{"formula": "monoclinic Hg₃Zn₅Te₈", "sg": "Cm", "case": "Cu on the Zn site (site 3 of 4), substituted fraction x = 1/10", "xc": "HSE06", "substitutional energy [eV]": 1.31}